Relaxed structures from a DFT study of Al on Ge's site at the 90° Shockley partial in Ge (Fd-3m)

They can include metastable forms and reference structures, such as a clean host or a free molecule. Learned potentials proposed many of the starting structures, and made any amorphous part.

The defect in the dipole's cell (AlGe575, charge -1), relaxed in r2SCAN:
576
Lattice="19.6666 -19.7399 -0.006 21.9507 19.7399 -0.0039 0 0 16.0607" pbc="T T T"
Ge 24.104 -13.559 0.039
Ge 19.497 -12.735 0.038
Ge 26.371 -12.69 0.026
Ge 12.453 -10.284 0.038
Ge 14.792 -9.449 0
Ge 22.744 10.284 -0.006
Ge 29.752 10.288 0.036
Ge 15.834 12.7 0.031
Ge 22.708 12.746 0.039
Ge 18.1 13.57 0.041
Ge 25.02 13.569 0.05
Ge 21.936 -16.855 0.102
Ge 17.295 -16.018 0.092
Ge 17.186 -13.557 0.051
Ge 7.797 -6.947 0.058
Ge 10.129 -6.041 0.051
Ge 10.117 -3.518 0.072
Ge 33.165 -3.016 0.108
Ge 5.272 -2.869 0.117
Ge 36.942 2.881 0.107
Ge 9.038 3.027 0.116
Ge 32.08 3.522 0.081
Ge 4.538 3.728 0.102
Ge 32.072 6.046 0.054
Ge 34.404 6.951 0.055
Ge 17.997 16.024 0.1
Ge 24.915 16.03 0.096
Ge 20.268 16.867 0.105
Ge 39.621 -0.412 0.197
Ge 2.581 0.424 0.205
Ge 4.936 -0.409 0.27
Ge 37.266 0.419 0.266
Ge 9.484 0.649 0.549
Ge 32.706 -0.64 0.551
Ge 30.329 -0.676 1.499
Ge 11.861 0.666 1.49
Ge 29.9 -3.054 1.839
Ge 16.448 -0.414 1.76
Ge 23.407 -0.4 1.82
Ge 18.809 0.414 1.823
Ge 25.767 0.43 1.765
Ge 29.775 -10.226 1.932
Ge 32.087 -7.093 1.927
Ge 25.228 -6.99 1.935
Ge 20.665 -6.16 1.939
Ge 27.528 -6.185 1.91
Ge 20.778 -3.697 1.895
Ge 27.585 -3.748 1.87
Ge 13.729 -3.629 1.897
Ge 16.133 -2.863 1.889
Ge 23.11 -2.853 1.883
Ge 19.101 2.867 1.885
Ge 26.088 2.883 1.874
Ge 12.306 3.047 1.861
Ge 28.484 3.63 1.913
Ge 21.435 3.708 1.897
Ge 14.619 3.753 1.874
Ge 28.534 6.11 1.941
Ge 14.678 6.192 1.916
Ge 21.545 6.171 1.939
Ge 16.979 6.997 1.939
Ge 10.12 7.1 1.934
Ge 12.433 10.234 1.937
Ge 22.955 -12.731 2.04
Ge 15.972 -10.27 2.012
Ge 22.917 -10.276 1.992
Ge 18.301 -9.452 1.995
Ge 11.285 -9.424 2.046
Ge 25.207 -9.434 1.978
Ge 18.336 -6.987 1.951
Ge 11.302 -6.914 2.046
Ge 34.356 -6.244 2.038
Ge 13.661 -6.114 1.959
Ge 7.849 6.256 2.046
Ge 23.877 6.995 1.952
Ge 16.999 9.443 1.981
Ge 30.918 9.42 2.044
Ge 23.907 9.461 1.995
Ge 19.29 10.286 1.994
Ge 26.237 10.28 2.011
Ge 19.249 12.742 2.042
Ge 18.48 -16.846 2.112
Ge 20.771 -16.018 2.101
Ge 13.671 -13.584 2.071
Ge 20.662 -13.561 2.052
Ge 15.995 -12.743 2.052
Ge 6.585 -6.146 2.071
Ge 34.293 -3.812 2.104
Ge 6.503 -3.671 2.11
Ge 36.515 -2.881 2.112
Ge 8.823 -2.769 2.12
Ge 33.398 2.797 2.133
Ge 5.686 2.895 2.12
Ge 35.712 3.68 2.095
Ge 7.908 3.824 2.111
Ge 30.899 6.909 2.053
Ge 26.209 12.753 2.051
Ge 21.543 13.572 2.053
Ge 21.433 16.029 2.104
Ge 23.724 16.859 2.112
Ge 1.466 -0.417 2.206
Ge 40.736 0.429 2.198
Ge 36.149 -0.429 2.297
Ge 6.047 0.444 2.301
Ge 8.427 -0.326 2.486
Ge 33.77 0.346 2.481
Ge 12.928 -0.312 3.573
Ge 29.264 0.334 3.557
Ge 26.895 -0.433 3.738
Ge 15.327 0.424 3.743
Ge 19.932 -0.416 3.836
Ge 22.285 0.43 3.835
Ge 28.629 -9.443 3.942
Ge 28.63 -7.024 3.923
Ge 30.946 -6.322 3.922
Ge 24.113 -6.149 3.938
Ge 30.946 -3.921 3.883
Ge 17.285 -3.696 3.903
Ge 24.217 -3.692 3.894
Ge 19.644 -2.87 3.899
Ge 26.529 -2.866 3.869
Ge 12.557 -2.762 3.897
Al 29.672 2.77 3.902
Ge 15.67 2.87 3.873
Ge 22.575 2.885 3.899
Ge 17.988 3.696 3.896
Ge 24.939 3.701 3.901
Ge 11.257 3.931 3.894
Ge 18.093 6.155 3.941
Ge 11.261 6.333 3.929
Ge 13.577 7.034 3.928
Ge 13.578 9.452 3.947
Ge 26.371 -12.689 4.042
Ge 19.462 -10.275 4.008
Ge 26.339 -10.255 3.99
Ge 14.796 -9.443 4.015
Ge 21.773 -9.447 3.995
Ge 14.827 -6.96 3.971
Ge 21.804 -6.987 3.951
Ge 17.18 -6.161 3.953
Ge 25.036 6.169 3.952
Ge 20.404 6.994 3.952
Ge 27.393 6.965 3.968
Ge 27.413 9.449 4.013
Ge 20.433 9.456 3.996
Ge 15.868 10.266 3.994
Ge 22.745 10.283 4.008
Ge 29.752 10.287 4.049
Ge 15.834 12.7 4.045
Ge 21.936 -16.855 4.118
Ge 17.289 -16.019 4.111
Ge 17.184 -13.557 4.066
Ge 24.104 -13.558 4.054
Ge 19.495 -12.736 4.054
Ge 12.46 -10.277 4.052
Ge 7.797 -6.949 4.072
Ge 10.129 -6.042 4.066
Ge 10.117 -3.519 4.088
Ge 33.162 -3.009 4.121
Ge 5.272 -2.869 4.132
Ge 36.933 2.883 4.127
Ge 9.038 3.028 4.13
Ge 32.096 3.516 4.096
Ge 4.538 3.729 4.117
Ge 32.095 6.032 4.066
Ge 34.408 6.963 4.068
Ge 22.709 12.746 4.054
Ge 18.1 13.571 4.056
Ge 25.02 13.569 4.064
Ge 17.997 16.024 4.114
Ge 24.915 16.03 4.111
Ge 20.267 16.867 4.12
Ge 39.62 -0.411 4.212
Ge 2.581 0.423 4.22
Ge 4.936 -0.409 4.285
Ge 37.265 0.421 4.279
Ge 32.703 -0.632 4.556
Ge 9.484 0.649 4.564
Ge 30.317 -0.67 5.477
Ge 11.861 0.666 5.505
Ge 16.448 -0.414 5.776
Ge 23.41 -0.399 5.834
Ge 18.809 0.414 5.837
Ge 25.771 0.432 5.764
Ge 29.775 -10.225 5.947
Ge 32.086 -7.09 5.941
Ge 27.528 -6.183 5.927
Ge 20.778 -3.697 5.911
Ge 27.587 -3.745 5.884
Ge 13.729 -3.629 5.912
Ge 29.903 -3.046 5.876
Ge 16.133 -2.863 5.904
Ge 23.111 -2.852 5.897
Ge 19.101 2.867 5.9
Ge 26.089 2.885 5.916
Ge 12.306 3.047 5.876
Ge 28.484 3.643 5.896
Ge 21.434 3.708 5.909
Ge 14.619 3.753 5.889
Ge 14.679 6.192 5.93
Ge 10.12 7.101 5.949
Ge 15.973 -10.269 6.027
Ge 22.917 -10.275 6.008
Ge 18.301 -9.451 6.011
Ge 25.207 -9.433 5.993
Ge 18.336 -6.986 5.966
Ge 25.228 -6.988 5.951
Ge 20.666 -6.159 5.954
Ge 13.661 -6.114 5.974
Ge 28.535 6.115 5.987
Ge 21.545 6.171 5.954
Ge 16.979 6.997 5.954
Ge 23.877 6.995 5.963
Ge 16.999 9.443 5.996
Ge 23.907 9.461 6.011
Ge 12.432 10.235 5.952
Ge 19.29 10.286 6.009
Ge 26.237 10.28 6.024
Ge 18.48 -16.846 6.127
Ge 20.771 -16.018 6.117
Ge 13.673 -13.582 6.084
Ge 20.662 -13.561 6.068
Ge 15.996 -12.741 6.068
Ge 22.955 -12.731 6.056
Ge 11.286 -9.423 6.059
Ge 11.302 -6.913 6.061
Ge 34.356 -6.243 6.052
Ge 6.585 -6.146 6.085
Ge 34.292 -3.811 6.115
Ge 6.504 -3.671 6.125
Ge 36.515 -2.881 6.126
Ge 8.823 -2.769 6.135
Ge 33.403 2.799 6.122
Ge 5.686 2.896 6.135
Ge 35.715 3.683 6.131
Ge 7.908 3.824 6.126
Ge 7.849 6.256 6.061
Ge 30.901 6.912 6.05
Ge 30.918 9.422 6.057
Ge 19.25 12.742 6.057
Ge 26.209 12.753 6.065
Ge 21.543 13.572 6.068
Ge 21.433 16.029 6.118
Ge 23.724 16.859 6.127
Ge 1.466 -0.417 6.221
Ge 40.735 0.429 6.213
Ge 36.149 -0.429 6.309
Ge 6.046 0.444 6.316
Ge 8.427 -0.326 6.501
Ge 33.771 0.348 6.486
Ge 12.928 -0.312 7.588
Ge 29.28 0.331 7.571
Ge 26.883 -0.41 7.751
Ge 15.327 0.424 7.758
Ge 22.283 0.429 7.848
Ge 28.63 -7.025 7.938
Ge 30.947 -6.327 7.94
Ge 30.95 -3.927 7.906
Ge 17.283 -3.698 7.918
Ge 24.222 -3.684 7.908
Ge 19.643 -2.872 7.914
Ge 26.54 -2.857 7.883
Ge 12.557 -2.762 7.912
Ge 19.93 -0.418 7.851
Ge 29.628 2.79 7.905
Ge 15.67 2.869 7.887
Ge 22.56 2.885 7.919
Ge 17.988 3.696 7.911
Ge 24.917 3.705 7.915
Ge 11.256 3.931 7.909
Ge 11.261 6.333 7.944
Ge 13.577 7.034 7.942
Ge 19.464 -10.273 8.024
Ge 26.339 -10.255 8.006
Ge 14.793 -9.448 8.03
Ge 21.775 -9.444 8.01
Ge 28.629 -9.444 7.957
Ge 14.824 -6.964 7.986
Ge 21.807 -6.984 7.967
Ge 17.178 -6.164 7.968
Ge 24.117 -6.143 7.953
Ge 18.092 6.155 7.956
Ge 25.03 6.173 7.969
Ge 20.403 6.995 7.966
Ge 27.382 6.984 7.985
Ge 13.578 9.453 7.961
Ge 20.433 9.456 8.011
Ge 27.409 9.463 8.033
Ge 15.868 10.266 8.008
Ge 22.745 10.284 8.023
Ge 21.936 -16.855 8.133
Ge 17.296 -16.017 8.131
Ge 17.186 -13.556 8.081
Ge 24.104 -13.558 8.07
Ge 19.497 -12.735 8.069
Ge 26.371 -12.689 8.057
Ge 12.454 -10.283 8.066
Ge 7.797 -6.947 8.087
Ge 10.129 -6.041 8.081
Ge 10.117 -3.518 8.103
Ge 33.165 -3.013 8.136
Ge 5.272 -2.869 8.146
Ge 36.943 2.882 8.145
Ge 9.038 3.027 8.145
Ge 32.083 3.523 8.09
Ge 4.538 3.729 8.132
Ge 32.073 6.047 8.074
Ge 34.406 6.952 8.081
Ge 29.752 10.289 8.062
Ge 15.833 12.701 8.06
Ge 22.708 12.746 8.069
Ge 18.1 13.571 8.071
Ge 25.02 13.569 8.079
Ge 17.997 16.024 8.128
Ge 24.915 16.03 8.126
Ge 20.267 16.867 8.135
Ge 39.62 -0.412 8.227
Ge 2.581 0.424 8.235
Ge 4.936 -0.409 8.3
Ge 37.265 0.42 8.292
Ge 32.718 -0.633 8.567
Ge 9.484 0.649 8.579
Ge 30.339 -0.651 9.506
Ge 11.86 0.666 9.52
Ge 16.447 -0.415 9.791
Ge 25.763 0.426 9.786
Ge 27.53 -6.181 9.942
Ge 20.777 -3.698 9.926
Ge 27.588 -3.741 9.899
Ge 13.728 -3.629 9.928
Ge 29.901 -3.034 9.884
Ge 16.132 -2.864 9.92
Ge 23.11 -2.854 9.913
Ge 23.402 -0.401 9.85
Ge 18.807 0.414 9.852
Ge 19.095 2.867 9.917
Ge 26.075 2.876 9.916
Ge 12.305 3.047 9.891
Ge 28.482 3.637 9.93
Ge 21.426 3.709 9.928
Ge 14.618 3.752 9.903
Ge 14.678 6.191 9.944
Ge 15.97 -10.271 10.042
Ge 22.918 -10.274 10.023
Ge 29.775 -10.226 9.962
Ge 18.3 -9.453 10.026
Ge 25.209 -9.431 10.009
Ge 32.088 -7.094 9.958
Ge 18.335 -6.988 9.981
Ge 25.23 -6.986 9.966
Ge 20.665 -6.16 9.969
Ge 13.661 -6.115 9.989
Ge 28.541 6.124 9.986
Ge 21.542 6.172 9.97
Ge 16.978 6.997 9.968
Ge 23.873 6.998 9.98
Ge 10.12 7.1 9.964
Ge 16.998 9.443 10.011
Ge 23.905 9.464 10.027
Ge 12.433 10.232 9.968
Ge 19.289 10.286 10.023
Ge 26.234 10.287 10.042
Ge 18.484 -16.846 10.145
Ge 20.774 -16.017 10.134
Ge 13.668 -13.586 10.099
Ge 20.663 -13.561 10.083
Ge 15.994 -12.745 10.083
Ge 22.956 -12.73 10.071
Ge 11.286 -9.424 10.075
Ge 11.302 -6.913 10.076
Ge 34.357 -6.244 10.067
Ge 6.585 -6.145 10.1
Ge 34.294 -3.811 10.132
Ge 6.503 -3.67 10.14
Ge 36.516 -2.882 10.142
Ge 33.377 2.781 10.141
Ge 35.699 3.678 10.134
Ge 7.909 3.824 10.141
Ge 7.849 6.256 10.076
Ge 30.903 6.918 10.071
Ge 30.917 9.429 10.073
Ge 19.249 12.743 10.072
Ge 26.208 12.758 10.083
Ge 21.542 13.572 10.083
Ge 21.433 16.029 10.133
Ge 23.724 16.86 10.141
Ge 8.823 -2.768 10.15
Ge 1.466 -0.416 10.236
Ge 40.735 0.429 10.228
Ge 5.687 2.896 10.15
Ge 36.154 -0.43 10.326
Ge 6.047 0.444 10.332
Ge 8.427 -0.326 10.516
Ge 33.773 0.337 10.508
Ge 12.927 -0.313 11.603
Ge 29.283 0.321 11.598
Ge 26.881 -0.411 11.77
Ge 15.325 0.424 11.773
Ge 30.948 -3.92 11.916
Ge 17.282 -3.698 11.933
Ge 24.222 -3.684 11.924
Ge 19.642 -2.872 11.93
Ge 26.54 -2.858 11.9
Ge 12.557 -2.762 11.927
Ge 19.928 -0.418 11.866
Ge 22.281 0.429 11.865
Ge 29.645 2.774 11.924
Ge 15.666 2.87 11.903
Ge 22.564 2.884 11.929
Ge 17.982 3.696 11.927
Ge 24.926 3.706 11.932
Ge 11.257 3.93 11.924
Ge 19.463 -10.274 12.039
Ge 26.34 -10.255 12.021
Ge 14.792 -9.449 12.045
Ge 21.774 -9.445 12.025
Ge 28.629 -9.443 11.972
Ge 14.824 -6.964 12.001
Ge 21.806 -6.984 11.982
Ge 28.631 -7.024 11.953
Ge 30.946 -6.322 11.952
Ge 17.177 -6.165 11.983
Ge 24.117 -6.144 11.969
Ge 18.09 6.156 11.971
Ge 25.029 6.174 11.983
Ge 11.262 6.332 11.959
Ge 13.578 7.03 11.957
Ge 20.4 6.996 11.982
Ge 27.384 6.974 12
Ge 13.58 9.448 11.976
Ge 20.431 9.457 12.026
Ge 27.41 9.459 12.043
Ge 15.868 10.265 12.023
Ge 22.742 10.285 12.039
Ge 21.94 -16.855 12.148
Ge 17.288 -16.019 12.141
Ge 17.184 -13.558 12.096
Ge 24.105 -13.558 12.085
Ge 19.496 -12.736 12.084
Ge 26.372 -12.689 12.072
Ge 12.453 -10.283 12.082
Ge 7.796 -6.946 12.103
Ge 10.129 -6.042 12.097
Ge 10.117 -3.519 12.118
Ge 32.088 3.525 12.116
Ge 4.541 3.729 12.147
Ge 32.073 6.049 12.094
Ge 34.406 6.951 12.098
Ge 29.751 10.29 12.08
Ge 15.834 12.7 12.075
Ge 22.707 12.747 12.084
Ge 18.101 13.57 12.086
Ge 25.018 13.574 12.094
Ge 17.998 16.024 12.144
Ge 24.914 16.033 12.141
Ge 33.166 -3.015 12.153
Ge 5.272 -2.869 12.162
Ge 39.62 -0.411 12.243
Ge 2.582 0.423 12.25
Ge 36.93 2.88 12.157
Ge 9.038 3.027 12.161
Ge 20.268 16.867 12.15
Ge 4.937 -0.409 12.316
Ge 37.264 0.419 12.311
Ge 32.718 -0.637 12.59
Ge 9.484 0.649 12.594
Ge 30.341 -0.654 13.536
Ge 11.861 0.665 13.536
Ge 16.446 -0.415 13.806
Ge 25.764 0.426 13.806
Ge 20.777 -3.698 13.941
Ge 27.589 -3.742 13.917
Ge 13.728 -3.63 13.943
Ge 29.902 -3.039 13.901
Ge 16.131 -2.864 13.935
Ge 23.11 -2.854 13.929
Ge 23.402 -0.402 13.866
Ge 18.807 0.414 13.868
Ge 19.095 2.867 13.929
Ge 26.075 2.876 13.935
Ge 12.305 3.047 13.907
Ge 28.482 3.635 13.936
Ge 21.427 3.709 13.939
Ge 14.618 3.752 13.92
Ge 22.918 -10.274 14.038
Ge 29.776 -10.227 13.977
Ge 18.3 -9.453 14.041
Ge 25.208 -9.432 14.023
Ge 32.089 -7.098 13.968
Ge 18.335 -6.988 13.996
Ge 25.23 -6.987 13.981
Ge 20.665 -6.16 13.984
Ge 27.53 -6.182 13.957
Ge 13.661 -6.115 14.004
Ge 28.541 6.123 14.004
Ge 14.678 6.191 13.961
Ge 21.542 6.172 13.984
Ge 16.978 6.997 13.984
Ge 23.873 6.998 13.997
Ge 10.12 7.099 13.979
Ge 16.998 9.443 14.027
Ge 23.905 9.464 14.04
Ge 12.434 10.23 13.98
Ge 19.289 10.286 14.04
Ge 20.773 -16.017 14.145
Ge 13.667 -13.587 14.117
Ge 20.663 -13.561 14.098
Ge 15.993 -12.745 14.098
Ge 22.956 -12.73 14.085
Ge 15.97 -10.272 14.058
Ge 11.286 -9.424 14.091
Ge 11.301 -6.913 14.092
Ge 34.357 -6.246 14.082
Ge 6.584 -6.145 14.116
Ge 34.294 -3.814 14.149
Ge 7.849 6.255 14.091
Ge 30.902 6.918 14.092
Ge 30.916 9.428 14.089
Ge 26.233 10.288 14.053
Ge 19.249 12.742 14.088
Ge 26.207 12.759 14.094
Ge 21.542 13.572 14.099
Ge 21.433 16.029 14.149
Ge 18.483 -16.846 14.155
Ge 6.503 -3.671 14.156
Ge 36.516 -2.883 14.158
Ge 8.823 -2.768 14.166
Ge 40.736 0.429 14.244
Ge 33.376 2.78 14.171
Ge 5.687 2.895 14.166
Ge 35.698 3.677 14.151
Ge 7.909 3.824 14.157
Ge 23.724 16.86 14.158
Ge 1.467 -0.417 14.252
Ge 36.152 -0.431 14.344
Ge 6.047 0.443 14.347
Ge 8.427 -0.326 14.531
Ge 33.769 0.334 14.532
Ge 12.928 -0.312 15.618
Ge 29.285 0.326 15.625
Ge 26.884 -0.411 15.79
Ge 15.326 0.424 15.789
Ge 30.953 -3.936 15.926
Ge 17.282 -3.698 15.948
Ge 24.221 -3.685 15.94
Ge 19.642 -2.872 15.945
Ge 26.539 -2.857 15.916
Ge 12.557 -2.762 15.942
Ge 19.928 -0.418 15.881
Ge 22.281 0.429 15.881
Ge 29.626 2.785 15.945
Ge 15.67 2.87 15.919
Ge 22.561 2.885 15.94
Ge 17.988 3.696 15.943
Ge 24.918 3.704 15.949
Ge 11.256 3.931 15.94
Ge 26.339 -10.256 16.035
Ge 21.774 -9.445 16.04
Ge 28.629 -9.445 15.987
Ge 14.824 -6.964 16.016
Ge 21.806 -6.984 15.997
Ge 28.631 -7.027 15.968
Ge 30.95 -6.334 15.962
Ge 17.178 -6.164 15.999
Ge 24.116 -6.144 15.984
Ge 18.092 6.155 15.986
Ge 25.031 6.173 15.997
Ge 11.261 6.332 15.975
Ge 13.577 7.033 15.973
Ge 20.403 6.995 15.998
Ge 27.382 6.985 16.014
Ge 13.578 9.452 15.992
Ge 20.433 9.456 16.042
Ge 15.868 10.266 16.039
Ge 19.464 -10.273 16.054
Ge 27.408 9.465 16.053
